r2SCAN+rVV10 predicts that a neutral S-on-P antisite in CoPS (Pmn21) (24-atom cell) has a total spin moment per cell of 0.953 Bohr magnetons and a largest on-site spin moment of 0.426 Bohr magnetons.